First-principles data

Within PBEsol+DMFT, RhCo3Ni2 in Pm, no. 6 is found to have a maximum dynamically screened moment of a d shell in the paramagnetic state of 1.134 Bohr magnetons, a maximum instantaneous local moment of a d shell of 1.722 Bohr magnetons and a quasiparticle mass renormalisation of 2.440.
Within PBEsol+DMFT, Ta6NiGe2 in P-62m, no. 189 is found to have a maximum dynamically screened moment of a d shell in the paramagnetic state of 0.035 Bohr magnetons, a maximum instantaneous local moment of a d shell of 1.098 Bohr magnetons and a quasiparticle mass renormalisation of 1.030.
Within PBEsol+DMFT, a (110) thin film of MnFeAl2 (thickness ≈ 8 Å) is found to have a maximum dynamically screened moment of a d shell in the paramagnetic state of 2.947 Bohr magnetons and a maximum instantaneous local moment of a d shell of 3.210 Bohr magnetons.
Br substituting for S (site 1 of 2) in Cs2Ni3S4 in P63/mmc (1 in 16) was studied in PBEsol+DMFT, where its maximum dynamically screened moment of a d shell in the paramagnetic state equals 0.237 Bohr magnetons and its maximum instantaneous local moment of a d shell equals 1.002 Bohr magnetons.
Within PBEsol+DMFT, BaNi4O8 in R-3m, no. 166 is found to have a maximum dynamically screened moment of a d shell in the paramagnetic state of 1.729 Bohr magnetons and a maximum instantaneous local moment of a d shell of 1.809 Bohr magnetons.
Within PBEsol+DMFT, arsenic incorporated on the aluminum sublattice (As(Al)) in L21 MnCo2Al (1 in every 8 substituted) is found to have a maximum dynamically screened moment of a d shell in the paramagnetic state of 3.293 Bohr magnetons and a maximum instantaneous local moment of a d shell of 3.503 Bohr magnetons.
Within PBEsol+DMFT, rhenium incorporated on the manganese sublattice (Re(Mn)) in LaYMn4Si4 in P4/mmm, no. 123 (1 in every 12 substituted) is found to have a maximum dynamically screened moment of a d shell in the paramagnetic state of 2.530 Bohr magnetons and a maximum instantaneous local moment of a d shell of 2.949 Bohr magnetons.
Within PBEsol+DMFT, neutral antisite sulfur on the arsenic sublattice (S(As)) in a sheet of MnAsS4 (supercell of 36 atoms) is found to have a maximum dynamically screened moment of a d shell in the paramagnetic state of 2.444 Bohr magnetons and a maximum instantaneous local moment of a d shell of 2.830 Bohr magnetons.
Bromine incorporated on the chlorine sublattice (Br(Cl)) (1-fold site) in diaboleite (H4Pb2CuO4Cl2) (1 in every 4 substituted) was studied in PBEsol+DMFT, where its maximum dynamically screened moment of a d shell in the paramagnetic state equals 0.878 Bohr magnetons and its maximum instantaneous local moment of a d shell equals 0.945 Bohr magnetons.
the (110) MnRhCoSi surface in F-43m, no. 216 (4.1 Å slab) was studied in PBEsol+DMFT, where its maximum dynamically screened moment of a d shell in the paramagnetic state equals 3.898 Bohr magnetons and its maximum instantaneous local moment of a d shell equals 3.998 Bohr magnetons.
VAu6Cu in Pmmm, no. 47 was studied in PBEsol+DMFT, where its maximum dynamically screened moment of a d shell in the paramagnetic state equals 3.266 Bohr magnetons and its maximum instantaneous local moment of a d shell equals 3.435 Bohr magnetons.
A neutral Hf vacancy (14-fold site) in Hf6MnAs2 in P31m (27-atom cell) was studied in PBEsol+DMFT, where its maximum dynamically screened moment of a d shell in the paramagnetic state equals 0.522 Bohr magnetons and its maximum instantaneous local moment of a d shell equals 2.071 Bohr magnetons.
Within PBEsol+DMFT, Y2NiAl in P4/mmm, no. 123 is found to have a maximum dynamically screened moment of a d shell in the paramagnetic state of 0.115 Bohr magnetons, a maximum instantaneous local moment of a d shell of 1.026 Bohr magnetons and a quasiparticle mass renormalisation of 1.155.
A neutral missing indium atom (v(In)) in Fe3In in P6_3/mmc, no. 194 (supercell of 24 atoms) was studied in PBEsol+DMFT, where its maximum dynamically screened moment of a d shell in the paramagnetic state equals 2.225 Bohr magnetons and its maximum instantaneous local moment of a d shell equals 2.574 Bohr magnetons.
La2MnZnN in P4/mmm was studied in PBEsol+DMFT, where its maximum dynamically screened moment of a d shell in the paramagnetic state equals 3.462 Bohr magnetons and its maximum instantaneous local moment of a d shell equals 3.652 Bohr magnetons.
Within PBEsol+DMFT, molybdenum incorporated on the strontium sublattice (Mo(Sr)) in SrAl4O7 in C2/c, no. 15 (1 in every 4 substituted) is found to have a maximum dynamically screened moment of a d shell in the paramagnetic state of 3.826 Bohr magnetons and a maximum instantaneous local moment of a d shell of 3.888 Bohr magnetons.
Within PBEsol+DMFT, neutral antisite tellurium on the chromium sublattice (Te(Cr)) (next to 2 Se and 4 Te) in Cr5Te6Se2 in C2/m, no. 12 (supercell of 26 atoms) is found to have a maximum dynamically screened moment of a d shell in the paramagnetic state of 3.338 Bohr magnetons and a maximum instantaneous local moment of a d shell of 3.570 Bohr magnetons.
The neutral thallium self-interstitial (Tl(i)) in NaTl2MnCl6 in I4/m, no. 87 (supercell of 30 atoms) was studied in PBEsol+DMFT, where its maximum dynamically screened moment of a d shell in the paramagnetic state equals 4.836 Bohr magnetons and its maximum instantaneous local moment of a d shell equals 4.852 Bohr magnetons.
A neutral Al-on-Zn antisite (next to 2 Al, 2 Mo and 6 Zn) in Mo2Zn9Al3 in P-3m1 (42-atom cell) was studied in PBEsol+DMFT, where its maximum dynamically screened moment of a d shell in the paramagnetic state equals 0.087 Bohr magnetons and its maximum instantaneous local moment of a d shell equals 1.704 Bohr magnetons.
Within PBEsol+DMFT, phosphorus incorporated on the boron sublattice (P(B)) in HfCo2B2 in I4/mmm, no. 139 (1 in every 10 substituted) is found to have a maximum dynamically screened moment of a d shell in the paramagnetic state of 0.094 Bohr magnetons and a maximum instantaneous local moment of a d shell of 1.423 Bohr magnetons.
Within PBEsol+DMFT, Pt2Co5Al7 in P2/m, no. 10 is found to have a maximum dynamically screened moment of a d shell in the paramagnetic state of 0.390 Bohr magnetons, a maximum instantaneous local moment of a d shell of 1.347 Bohr magnetons and a quasiparticle mass renormalisation of 1.646.
cubic MoC in Fm-3m was studied in PBEsol+DMFT, where its maximum dynamically screened moment of a d shell in the paramagnetic state equals 0.108 Bohr magnetons, its maximum instantaneous local moment of a d shell equals 1.734 Bohr magnetons and its quasiparticle mass renormalisation equals 1.111.
Within PBEsol+DMFT, MnFe2Ge3 in Cmmm, no. 65 is found to have a maximum dynamically screened moment of a d shell in the paramagnetic state of 2.262 Bohr magnetons and a maximum instantaneous local moment of a d shell of 2.762 Bohr magnetons.
Mn2Ni10Al3Ga in Amm2, no. 38 was studied in PBEsol+DMFT, where its maximum dynamically screened moment of a d shell in the paramagnetic state equals 3.549 Bohr magnetons and its maximum instantaneous local moment of a d shell equals 3.704 Bohr magnetons.